Ge7Si5 (P3m1), Bi substituting for Si (site 4 of 5), 1 in 15 / LAK (remark: doubtful: it includes the strain energy of another functional's geometry) / substitution energy: 1.67 eV
Zr2AlC MAX phase, S substituting for C (SC), 1 in 8 / SevenNet-l3i5 (machine-learned potential) / substitution energy: -1.08 eV
HfZrS4 (C2/m), Nb substituting for Hf, 1 in 6 / SevenNet-0+D3(BJ) (machine-learned potential) / substitution energy: 2.12 eV
alpha-ThSi2-type lanthanum disilicide, Sr substituting for La (SrLa), 1 in 10 / r²SCAN+SOC (remark: doubtful: it includes the strain energy of another functional's geometry) / substitution energy: 0.84 eV
Na2Cu2TeO6 (C2/m), Ta substituting for Te, 1 in 4 / PBEsol (remark: doubtful) / substitution energy: -5.03 eV
NiCuAl2 (P2/m, no. 10), Si substituting for Al (SiAl) (next to 6 Al, 2 Cu and 4 Ni), 1 in 16 / MACE-MPA-0 (machine-learned potential) / substitution energy: 0.21 eV
Li6LaYBi4 (P2/m, no. 10), Se substituting for Bi (SeBi) (next to 2 La, 7 Li and 1 Y), 1 in 8 / SevenNet-l3i5 (machine-learned potential) / substitution energy: -1.49 eV
ordered Si0.375Ge0.625 (P-43m, no. 215), Al substituting for Si (AlSi), 1 in 12 / PBE / substitution energy: 0.20 eV
Ge2SiC (P-4m2), Al substituting for Ge, 1 in 16 / r2SCAN / substitution energy: -0.53 eV
silicon carbide (SiC) (Pmm2, no. 25), H substituting for C (HC) (next to 4 C), under +2.4% of biaxial strain in the (010) plane, 1 in 16 / SevenNet-0 (machine-learned potential) / substitution energy: -0.07 eV
HfSc3N4 (Pm-3m, no. 221), O substituting for N (ON) (next to 2 Hf and 4 Sc), 1 in 16 / r2SCAN / substitution energy: -2.01 eV
GaVC2 (R3m), W substituting for V, 1 in 7 / PET-OMat-S (machine-learned potential) / substitution energy: 0.14 eV
In2Ga2As3Sb (Pm), Cd substituting for In (next to 3 As and 1 Sb), 1 in 8 / revPBE+D3(BJ) (remark: doubtful: it includes the strain energy of another functional's geometry) / substitution energy: 0.53 eV
Zr3TaAl2C2 (P3m1, no. 156), B substituting for C (BC) (next to 6 Zr), 1 in 8 / PBEsol / substitution energy: 1.47 eV
TaWMoP3 (P3m1, no. 156), Zr substituting for Ta (ZrTa), 1 in 4 / PBE / substitution energy: -0.70 eV
tantalum pentoxide (Ta2O5) (Cmmm, no. 65), Cl substituting for O (ClO) (site 3 of 3), 1 in 20 / LDA (remark: doubtful: it includes the strain energy of another functional's geometry) / substitution energy: 3.50 eV